r²SCAN run on K2Pd3NpS6 (space group Fmmm), 237Np Mössbauer spectrum finished: Np IS vs. NpAl2 = -5 mm/s
r²SCAN run on trigonal U2NpO6 (uranium neptunium oxide) (space group P-3m1, No. 164), 237Np nuclear gamma resonance (NGR) spectrum finished: Np IS vs. NpAl2 = -1 mm/s
r2SCAN+rVV10 run on monoclinic Rb2PaNpSe4 (rubidium protactinium neptunium selenide) (space group P2/m, No. 10), 237Np nuclear gamma resonance (NGR) spectrum finished: Np IS vs. NpAl2 = 24 mm/s
r²SCAN run on orthorhombic Cu2NpRuO8 (copper neptunium ruthenium oxide) (space group Cmmm, No. 65), 237Np nuclear gamma resonance (NGR) spectrum finished: Np IS vs. NpAl2 = -57 mm/s
r2SCAN+rVV10 run on orthorhombic NaPaNpSe4 (sodium protactinium neptunium selenide) (space group Imma, No. 74), 237Np nuclear gamma resonance (NGR) spectrum finished: Np IS vs. NpAl2 = 22 mm/s
r²SCAN run on Ba2NpTaO6 (space group C2/m), 237Np Mössbauer spectrum finished: Np IS vs. NpAl2 = 22 mm/s
r²SCAN run on rhombohedral BaNp6F25 (barium neptunium fluoride) (space group R-3m, No. 166), 237Np nuclear gamma resonance (NGR) spectrum finished: Np IS vs. NpAl2 = 2 mm/s
r²SCAN run on triclinic LiNpSn2Cl8 (lithium neptunium tin chloride) (space group P-1, No. 2), 237Np nuclear gamma resonance (NGR) spectrum finished: Np IS vs. NpAl2 = 31 mm/s
r2SCAN+rVV10 run on monoclinic Y2In3NpTe6 (yttrium indium neptunium telluride) (space group C2/m, No. 12), 237Np nuclear gamma resonance (NGR) spectrum finished: Np IS vs. NpAl2 = 24 mm/s
r²SCAN run on tetragonal NpCr2Si2C (space group P4/mmm, No. 123), 237Np nuclear gamma resonance (NGR) spectrum finished: Np IS vs. NpAl2 = 12 mm/s
r²SCAN run on orthorhombic SrIn2NpF8 (strontium indium neptunium fluoride) (space group Pmmm, No. 47), 237Np nuclear gamma resonance (NGR) spectrum finished: Np IS vs. NpAl2 = -4 mm/s
r²SCAN run on rhombohedral CaCd2NpO6 (calcium cadmium neptunium oxide) (space group R3, No. 146), 237Np nuclear gamma resonance (NGR) spectrum finished: Np IS vs. NpAl2 = -62 mm/s
r2SCAN+rVV10 run on monoclinic K2Dy2NpSe6 (potassium dysprosium neptunium selenide) (space group C2/m, No. 12), 237Np nuclear gamma resonance (NGR) spectrum finished: Np IS vs. NpAl2 = -1 mm/s
r2SCAN+rVV10 run on Tl3Mg2NpSe6 (space group C2/m), 237Np Mössbauer spectrum finished: Np IS vs. NpAl2 = -12 mm/s
r2SCAN+rVV10 run on monoclinic Cs2NpSnTe4 (cesium neptunium tin telluride) (space group P2/m, No. 10), 237Np nuclear gamma resonance (NGR) spectrum finished: Np IS vs. NpAl2 = 7 mm/s
r²SCAN run on trigonal CaLaNpO6 (calcium lanthanum neptunium oxide) (space group P-31c, No. 163), 237Np nuclear gamma resonance (NGR) spectrum finished: Np IS vs. NpAl2 = -83 mm/s, nuclear quadrupole coupling constant of neptunium = 41.27 mm/s, Vzz(Np) = 21.1 ×10²¹ V/m², neptunium electric field gradient (EFG) asymmetry parameter = 0.00